We ran r2SCAN on Cr₃NiP₄ (Cc, No. 9) (remark: doubtful: it includes the strain energy of another functional's geometry) and found that its formation energy per atom is -0.44 eV per atom.
When WC₂ (R-3m, No. 166) is calculated with optB86b-vdW, the calculated band gap is 0.00 eV.